First-principles data

crystal, system, theory, remark, result
"amorphous mixed oxide of indium, gallium and zinc in the atomic proportions 4:1:1", "O atom (bonded to 2 In and 1 Ga; 3.98 Å from the defect) at an O vacancy holding one H (charge -1; as H on metal; the missing O was bonded to 2 In and 1 Ga; nearest metals In at 1.7 Å, In at 1.8 Å, In at 2.1 Å, In at 3.0 Å and In at 3.6 Å)", LAK on r2SCAN geometries, "such values missed their lab check; a learned potential made the glass; it may ionize in a larger cell; metals trap two of the electrons, and in HSE06 such forms are almost never as stable as charge +1", ¹⁷O QCC (C_Q) 4.55 MHz
"a-InGaZnO4 (low density, 5.24 g/cc)", "O atom (bonded to 2 In and 1 Ga; 2.94 Å from the defect) at an O vacancy (charge +2; the missing O was bonded to 2 Ga and 1 Zn; nearest metals Zn at 1.7 Å, Ga at 2.6 Å, Ga at 2.8 Å, Ga at 3.6 Å and Ga at 3.7 Å)", HSE06 on r2SCAN geometries, such values missed their lab check; a learned potential made the glass; includes a lasting rearrangement of the glass, ¹⁷O QCC (C_Q) 3.54 MHz
"amorphous mixed oxide of indium, gallium and zinc in the atomic proportions 5:1:6", "O atom (neighbours Zn at 1.95 Å (which has 4 O), Zn at 2.03 Å (4 O), Zn at 2.10 Å (4 O), In at 2.12 Å (4 O); 2.12 Å from the defect) at an O vacancy (charge +2; the missing O was bonded to 2 In and 2 Zn; nearest metals Zn at 2.0 Å, Zn at 2.4 Å, In at 2.4 Å, In at 2.7 Å and Zn at 3.0 Å)", HSE06 on r2SCAN geometries, such values missed their lab check; a learned potential made the glass, ¹⁷O QCC (C_Q) -1.70 MHz; η (EFG) 0.14
amorphous In2O3, "O atom (bonded to 4 In; 2.83 Å from the defect) (the lower in coupling of 2 such) at an O vacancy holding one H (charge +1; as H on metal; the missing O was bonded to 4 In; nearest metals In at 1.9 Å, In at 2.2 Å, In at 2.3 Å, In at 2.5 Å and In at 3.7 Å)", r²SCAN, such values missed their lab check; a learned potential made the glass, ¹⁷O QCC (C_Q) 1.94 MHz; η (EFG) 0.62